Computed values

r2SCAN run on AgPdF₄ in C2/m finished: hole effective mass along [010] = 2.1 mₑ, effective hole mass along a direction tilted 11° from the c axis = 2.7 mₑ, effective hole mass along a direction tilted 11° from the normal to the b–c plane = 3.3 mₑ
r2SCAN run on TlAg₂HgF₈ in F222 finished: m_h* along a = 29 mₑ, hole effective mass along [010] = 36 mₑ